Calculated properties

Calculations on a neutral vacant In site in InSbSe (P-3m1) (at the In-rich extreme) with r2SCAN+rVV10 yield a formation energy E_f of 1.23 eV.

With r²SCAN, we obtain for a neutral Lu vacancy in BaLu2O4 (Cmcm) (Lu-rich) a formation energy E_f of 12.28 eV.